Q: What does ensemble Monte Carlo (on r2SCAN's valleys corrected by HSE06) give for rutile GeO2 (P42/mnm) (bands: hse06, direction: fastest, kelvin: 300, field: 300, length: 50)?
A: The electron peak velocity v_peak is 2.83 10⁷ cm/s, the field E at which electron v_d reaches 90% of v_max is 350 kV/cm, the field E_p at the maximum of the electron velocity-field characteristic is 510 kV/cm, the drop in electron drift velocity from its peak to its value at twice the peak field is 30 %, the electron drift velocity at 300 kV/cm is 2.38 10⁷ cm/s and the ensemble-averaged electron energy at a field strength of 300 kV/cm is 0.145 eV.